Simulation summary

HSE06 on r2SCAN+rVV10 geometries run on a free-standing (101) film of 8 cation layers cut from polar orthorhombic (Pca21) Hf0.5Zr0.5O2, polar axis c, Hf and Zr in alternate planes, with 2 × (F⁻ added on the positive face and O replaced by F on the negative face) per 37 Å² cell (remark: not checked against measurements; the bare film is only metastable; it may have no barrier to the lower form; only metastable) finished: ionisation energy change ΔIE from the bare film (bulk band-edge reference, two-face average) = 0.03 eV